{"compound": "BaSr2MgTe4", "space_group": "Imma", "method": "DFT-r2SCAN", "ΔH_f [eV/atom]": -1.70}